| compound | space group | functional | ΔEf [eV per atom] |
|---|---|---|---|
| NbScS₂ | #194 | r2SCAN | -1.51 |